First-principles data

According to r2SCAN+rVV10//rev-vdW-DF2, Ru(101̄1): cyclo[C(CHC)CH(O)CHCCHCH]* → cyclo[C(CHC)CH(O)CHCCCH]* + H* (remark: the same calculation in rev-vdW-DF2 missed its lab check) has a barrier height from the adsorbed reactant to the transition state of 0.74 eV.

At the RPBE//rev-vdW-DF2 level, the reaction Mo((CH3)3CN)2Cl* → Mo((CH3)3CN)Cl* + (CH3)3CN* on Mo(110) (remark: the saddle has no imaginary mode on a rigid slab) shows a barrier height from the adsorbed reactant to the transition state of 0.57 eV.